* TmP5 (thulium pentaphosphide) in P21/m, #11, (10-1)-oriented surface, outermost layer P, subsurface TmP2, from the bulk band edges: r2SCAN meta-GGA (remark: 4f levels left out) conduction band minimum below the vacuum level 4.8 eV
* MnSc2SnO6 in R3, #146, (10-14)-oriented surface, outermost layer O, subsurface 2 O: r2SCAN+U surface energy averaged over both terminations 1.35 J/m², depth of empty surface states below the conduction band minimum 0.25 eV, average tensile surface stress (τ11 + τ22)/2 1.5 N/m
* Sr2MgBiSb in Cmc21, #36, strontium-site lithium, 4a site at (0, 0.03, 0): r2SCAN+rVV10 with HSE06 band edges acceptor ionization energy (-/0) 0.03 eV, charge-state transition level (-/0) under the CBM 1.15 eV
* MgCdZn2Te4 in I-42m, #121, tellurium-site vacancy: HSE06 hybrid DFT charge-state transition level (0/2+) referenced to the VBM 1.02 eV, charge-state transition level (0/2+) under the CBM 1.22 eV, charge-state transition level (2-/0) referenced to the VBM 2.00 eV, charge-state transition level (2-/0) under the CBM 0.24 eV
* SrLaO in C2/m, #12, (20-1)-oriented surface, outermost layer O, subsurface SrLa: r2SCAN+rVV10 vacuum work function 2.6 eV
* Mg5CdO6 in C2/m, Cd vacancy: r2SCAN with HSE06 band edges (remark: further charges may be stable) zero-phonon transition energy for electron capture by the q = -1 defect 3.25 eV, relaxation energy for electron capture in charge state -1 1.30 eV, mean energy of the phonons coupled to electron capture by a center of charge -1 61 meV, lower bound on the HR factor for electron capture at charge -1 21.4, classical electron capture barrier ΔEb (initial charge -1) 0.74 eV, photoluminescence peak energy for radiative recombination of a conduction-band electron with the defect in charge state -1 1.95 eV
* Ga2SbAs in I-42d, #122, (001)-oriented surface, outermost layer a half-occupied layer of Ga, subsurface SbAs: r2SCAN+rVV10 surface energy per unit area 1.0 J/m²
* InGeS3 in P-31m, #162, (2-1-15)-oriented surface, outermost layer 0.5 S (out of InGeS3), subsurface Ge0.5S1.5 (out of InGeS3), InGe0.5S1.5 (out of InGeS3), InGeS2.5 (out of InGeS3) and InGeS3: r2SCAN+rVV10 surface energy per unit area 0.4 J/m²
* wurtzite AlN in P63mc, C on N's site next to Mg on Al's site: r2SCAN meta-GGA pairing energy ((C_N-Mg_Al)^0 from C_N^+ + Mg_Al^-, positive if bound) 0.97 eV, pairing energy ((C_N-Mg_Al)^- from C_N^0 + Mg_Al^-, positive if bound) 0.40 eV, pairing energy ((C_N-Mg_Al)^2- from C_N^- + Mg_Al^-, positive if bound) -0.95 eV
* Sc2CoIn in P4/mmm, neutral Co vacancy, Co-rich: r2SCAN meta-GGA unrelaxed formation energy E_f 1.36 eV, change in total magnetization -2 μB
* 15R-zinc(II) sulfide, sulfur-site phosphorus, Wyckoff site 3a, (x, y, z) = (0, 0, 0.32), atomic chemical potentials minimizing the defect formation energy: r2SCAN with HSE06 band edges (remark: further charges may be stable) E_form at the VBM (q = 0) 1.22 eV, E_form at the VBM (q = -1) 2.30 eV
* Ba2ZnAsN in P21/m, (001) surface, ending in Ba over As, from the bulk band edges: r2SCAN+rVV10 ionization potential (IP) 2.5 eV